Crystal, Symmetry, Functional, Result
BaCu₂O₃, "Pmma, No. 51", r²SCAN+rVV10, volume 14.7 Å³ per atom
Na₂PbO₃, "C2/c, No. 15", HSE06, theoretical band gap 1.81 eV